{"formula": "beta-Si3N4", "sg": "P63/m", "case": "Tc on Si's site, net spin 2 μB at charge -5 and 1 μB at charge -6", "xc": "HSE06", "remark": "an unsure charge correction; such values missed their lab check", "reorganisation energy λ for q = -5, starting at the q = -6 equilibrium geometry [eV]": 0.75, "Huang–Rhys factor in charge state -5, starting from the geometry of charge state -6": 12, "effective phonon energy ħΩ in charge state -5, along the -5/-6 configuration coordinate [meV]": 50, "reorganisation energy λ for q = -6, starting at the q = -5 equilibrium geometry [eV]": 0.77, "Huang–Rhys factor in charge state -6, starting from the geometry of charge state -5": 13, "effective phonon energy ħΩ in charge state -6, along the -5/-6 configuration coordinate [meV]": 52}